Calculations on the Mg–Mg complex (Mg_Hf–Mg_Hf) in ferroelectric orthorhombic HfO2 with r²SCAN (remark: Mg_Hf–Mg_Hf(-4) may not be converged) yield a metastable transition level ε(4-/3-) measured from the VBM of 1.09 eV.